## ZnS in F4̄3m, #216, γ-line for a rigid shift of 1/2[11̄0] on the (111) plane, shuffle set
r2SCAN results
remark: not checked against measurements
γus (normal relaxation only): 986 mJ/m²
normalized displacement at the GSFE curve maximum, with atoms relaxed only normal to the fault plane: 0.5
τ_max (relaxed only along the normal): 8.65 GPa

## amorphous Al₂O₃ surface with an OH density of 7.2 nm⁻², reaction OH* + benzotriazole → C6H4N3* + H2O, supercell area 1.11 nm², p_gas = 10 Pa
transition-state theory on optB88-vdW//r²SCAN+rVV10 results
remark: not checked against measurements; one patch of a glass that a learned potential made; other bonds change too; the slab has a lower form
EA (Arrhenius) for volatile product desorption at 250 °C: 0.75 eV
log10 k_des (k_des in s⁻¹) for the gaseous product at 250 °C: 10.1

## the gas-phase dissociation ScI2(OH) → ScI(OH) + I
r²SCAN-D4//ωB97X-D3(BJ) results
remark: not checked against measurements
bond strength (BDE, 0 K): 3.82 eV

## alpha-quartz SiO₂ in P3₂21, #154, Al–C defect pair (Al(Si)–C(Si)), charge 0, spin 1/2, about C1 symmetry, nucleus: O with 1 Si at 1.66 Å, with the most spin
DD-PBE0 on HSE06 geometries results
isotropic ¹⁷O HFCC: -49.3 MHz
anisotropic part b of the ¹⁷O hyperfine interaction (A∥ = a_iso + 2b): -137 MHz
¹⁷O nuclear quadrupole coupling e²Qq/h: -16.0 MHz
∫(ρ↑ − ρ↓) dV over the atom's Voronoi cell: 0.952 electrons

## Cl substituting for Ru at the Σ3 (111)[1-10] symmetric tilt grain boundary in CsCl-type RuAl, one solute atom per 0.62 nm²
r2SCAN results
remark: not checked against measurements
solute binding energy at the most stable site relative to a substitutional site in bulk RuAl, negative if bound: -0.89 eV

## aqueous cleavage of the Si-As bond of Si(OH)3-AsH2 (a cluster model of arsenic-doped silicon) by F⁻, 3 additional explicit H₂O, etchant at 1 mol L⁻¹, associative reaction path
r²SCAN-D4/SMD//B3LYP-D4 results
remark: this method missed its lab check; the change with temperature is unreliable
base-10 logarithm of the per-bond Eyring rate in s⁻¹ at 80 °C and an etchant concentration of 1 mol L⁻¹: 5.8

## surface reaction CHCHCHCHCH_ads → CHCHCH_ads + C₂H₂_ads at the Al/Rh-terminated (110) surface of RhAl
harmonic transition-state theory on r²SCAN+rVV10//rev-vdW-DF2 results
remark: the same calculation in rev-vdW-DF2 missed its lab check on barriers
200 °C forward rate constant, log10(k/s⁻¹): 3.8
300 °C forward rate constant, log10(k/s⁻¹): 5.5
400 °C forward rate constant, log10(k/s⁻¹): 6.7
log₁₀(k_−1/s⁻¹), reverse step, per site with θ = 1 for each reacting adsorbate, T = 300 °C: 3.8

## (0001)-oriented wurtzite Ga₀.₆₇Sc₀.₃₃N between shorted (111)-oriented platinum electrodes, 8 cation planes thick, ordered alloy with zigzag chains of the rarer cation, fcc Pt strained to fit the film, abrupt single-domain model, at the interface that the polarization points toward
r²SCAN+rVV10 results
remark: not checked against measurements
out-of-plane separation Δz between the film's outermost cations and the electrode's terminating plane: 2.40 Å
Δz_buckling (first electrode layer): 0.10 Å
Bader charge per unit area of the electrode half nearer the interface: -3.73 e/nm²
mean N Bader charge (outermost N sites of the film): -1.63 e
greatest out-of-plane protrusion of the film's N atoms past its interfacial cation layer: -0.58 Å

## CH substituting for Se in freestanding monolayer 2H-WSe₂
dielectric-dependent range-separated hybrid r²SCAN results
remark: a shallow level, mostly set by the cell's size; depends on the cell's size; such values missed their lab check
trap level Et − Ev (0/-): 0.79 eV
trap depth Ec − Et (0/-): 1.79 eV
vacuum-referenced (0/-1) charge transition level: -4.98 eV

## Hf in P6₃/mmc, #194, copper impurity atoms dissolved
PBEsol on r²SCAN geometries results
remark: the same calculation in r2SCAN missed its lab check; this route is in doubt
equilibrium activation energy for diffusion by the interstitial mechanism, relative to its most stable site: 2.07 eV

## InGaZnO₄ (amorphous, quench rate = 270 K/ps), In atom (bonded to 5 O; to 6 O without the defect; 2.60 Å from the defect) at an O vacancy holding one H (charge +1; as H on metal; the missing O was bonded to 1 In and 3 Zn; nearest metals Zn at 1.9 Å, Zn at 2.3 Å, In at 2.6 Å, Zn at 2.9 Å and Ga at 3.2 Å)
HSE06 on r²SCAN geometries results
remark: such values missed their lab check, which had only other elements; a learned potential made the glass; includes a lasting rearrangement of the glass
¹¹⁵In quadrupolar coupling constant C_Q: 216 MHz

## Cl_O in amorphous In-Ga-Zn-O (In:Ga:Zn = 1:3:6), EF at the conduction band edge, referenced to half the total energies of Cl₂ and O₂
HISS results
remark: a learned potential made the glass; not checked against measurements; some of its traps are shallow in r2SCAN, and may ionise in a larger cell
site-to-site variation (standard deviation) of ΔHf for the defect with charge -1: 1.1 eV

## Ne–Lu pair (neutral atoms, isolated), lowest state found, a positive value means Lu is the positive end of the dipole
scalar-relativistic r²SCAN results
dipole moment at R = 1.2 Å: -1.70 D
dipole moment at R = 1.3 Å: -1.61 D
dipole moment at R = 1.4 Å: -1.64 D
dipole moment at R = 1.5 Å: -1.74 D
dipole moment at R = 1.6 Å: -1.87 D
dipole moment at R = 1.8 Å: -2.13 D

## Si-terminated MoSi₂(101̄1) slab (hexagonal bulk structure) with MoF₃ adsorbed
optB88-vdW//rev-vdW-DF2 results
remark: the same calculation in rev-vdW-DF2 missed its lab check on binding energies; the surface itself rearranges; a bond is so stretched that an adsorbate may be little more than its pieces; some starts fell apart, so it may be short-lived
adsorption Gibbs free energy ΔG_ads(T, p) at T = 200 °C and p = 10 Pa, harmonic approximation: -2.50 eV
adsorption Gibbs free energy ΔG_ads(T, p) at T = 300 °C and p = 10 Pa, harmonic approximation: -2.22 eV
adsorption Gibbs free energy ΔG_ads(T, p) at T = 400 °C and p = 10 Pa, harmonic approximation: -1.95 eV

## acid-assisted Si–Cl hydrolysis of SiCl₃-Cl in water (acid: H₃O⁺), 3 additional explicit H₂O, etchant at 1 mol L⁻¹, associative reaction path
PBE0-D3(BJ)/SMD//B3LYP-D4 results
remark: this method missed its lab check; probably too high, as the hydronium must stay beside the bond
Gibbs free energy barrier at 25 °C (largest rise from the reactants or any preceding minimum): 82.6 kJ mol⁻¹
base-10 logarithm of the per-bond Eyring rate in s⁻¹ at 25 °C and an etchant concentration of 1 mol L⁻¹: -1.7

## reaction CClBr(g) → CCl(g) + Br(g)
r²SCAN-D4//ωB97X-D3(BJ) results
remark: not checked against measurements
bond strength (BDE, 0 K): 2.71 eV

## gas-phase ion-pair formation e⁻ + iPrNH2 → CH3CH(CH2)NH2⁺ (rearranged) + H⁻ + e⁻, parent molecule: isopropylamine
CCSD(T)//ωB97X-D3(BJ) results
remark: not checked against measurements
minimum energy thermochemically required for the reaction at 0 K: 8.42 eV

## the reaction N2H4* → 2 NH2* on Ru(0001)
harmonic transition-state theory on rev-vdW-DF2 results
remark: this method missed its lab check on barriers
200 °C forward rate constant, log10(k/s⁻¹): 10.5
300 °C forward rate constant, log10(k/s⁻¹): 11.0
400 °C forward rate constant, log10(k/s⁻¹): 11.3
log₁₀(k_−1/s⁻¹), reverse step, per site with θ = 1 for each reacting adsorbate, T = 300 °C: -4.2
log10 of the reaction probability per incident gas molecule at 300 °C: 0.0

## Pca21-phase Hf₀.₅Zr₀.₅O₂ doped with 12.5% Gd and 6.25% Ge (cation-site basis) and containing 3.12% compensating O vacancies (O-site basis), σ = 0, single SQS configuration, Hf₁₃Zr₁₃Gd₄Ge₂O₆₂
r2SCAN results
remark: not checked against measurements
unit-cell edge length a: 5.263 Å
lattice parameter b: 5.115 Å
unit-cell parameter c: 5.134 Å

## Sn_B–H_ad complex in free-standing monolayer h-BN
HSE06 results
remark: such sites, shapes and spins missed their lab check
Bader charge on Sn (q = -1): 0.57 e
H–N bond length to the nearest neighbor (q = -1): 1.01 Å
Bader charge on H (q = -1): 0.45 e

## gas-phase dissociation triaz → (CH3)2CHNNNC(CH3)2 + H, parent molecule: the neutral radical of the 1,3-diisopropyltriazenido ligand
PBE0-D3(BJ)//ωB97X-D3(BJ) results
remark: not checked against measurements
bond strength (BDE, 0 K): 1.65 eV

## HfO₂, O recoil, monoclinic baddeleyite structure, axes a < b < c, β = 99°, bonded to 4 Hf, 192-atom cell at 0 K, kicked along [-1 0.34 0.28], 20° from pointing at a bonded neighbour, on a line that passes 0.7 Å from the Hf atom 2.0 Å ahead, one trajectory after a recoil of 29.7 eV
PBEsol on r²SCAN geometries results
remark: not checked against measurements
stored energy E_stored of the displacement damage after structural relaxation: 4.74 eV

## V_O near the m-HfO₂(001)/a-SiO₂ interface, within a-SiO₂, 1.9 Å beyond interface 2, first shell of 2 Si
HSE06 results
remark: one site in one model; a metastable level; this method missed its lab check
(+1/0) charge transition level above the VBM of monoclinic HfO₂: 1.05 eV
(+1/0) charge transition level below the CBM of monoclinic HfO₂: 4.64 eV
thermodynamic charge-state transition energy (+1/0) measured from the valence band top of amorphous SiO₂: 1.65 eV
(+1/0) charge transition level below the CBM of amorphous SiO₂: 5.82 eV

## 4H-SiC in P63mc, Cl on C's site next to a vacancy of Si, 4H polytype, charge 0, spin 1/2, on the hexagonal site of C and the quasi-cubic site of Si, about C1 symmetry, nucleus: C with 3 Si at 1.79 to 1.80 Å, 3.37 Å from the atom with the most spin
HSE06 results
isotropic ¹³C hyperfine coupling constant: 26.3 MHz
dipolar ¹³C hyperfine coupling constant T (A∥ = a_iso + 2T): 12.1 MHz
∫(ρ↑ − ρ↓) dV over the atom's Voronoi cell: 0.126 electrons
s-projected spin magnetization within the atom's PAW sphere: 0.006 electrons
spin-up minus spin-down p occupation in the atom's PAW sphere: 0.067 electrons